Computed values

formula & symmetry & functional & calculated minimum direct band gap [eV] \\
\hline
CaMg2Bi2 & P-3m1, no. 164 & LDA & 0.644 \\